Computed values

Calculations on Li4Cu [I4/mmm] with r2SCAN meta-GGA yield a calculated band gap of 0.00 eV.

With r2SCAN meta-GGA, we obtain for orthorhombic BaAgO₂ [Cmmm] (remark: doubtful) a volumetric mass density of 6.511 g cm⁻³.

With Stillinger-Weber (force field), we obtain for HgZn4Se4Te [Imm2] an average volume per atom of 24.8 Å^3/atom.

Calculations on cubic silver tetracyanoborate [P-43m] (under uniaxial strain of -3% in the [001] direction, other dimensions fixed) with r²SCAN+rVV10 yield a calculated direct gap Eg,dir of 4.569 eV.